{"formula": "double perovskite BiKCs2F6", "xc": "r2SCAN", "effective mass of electrons [m_e]": 1.80}
{"formula": "V4CrS8", "sg": "P6_3/mmc, no. 194", "xc": "r2SCAN", "effective mass of electrons [m_e]": 3.90}
{"formula": "Ti3In4Br12", "sg": "Cm, no. 8", "xc": "r2SCAN+U+rVV10", "effective mass of electrons [m_e]": 12.00}
{"formula": "Cu3LaSr2O6", "sg": "P4/mmm, no. 123", "xc": "r2SCAN", "effective mass of electrons [m_e]": 0.95}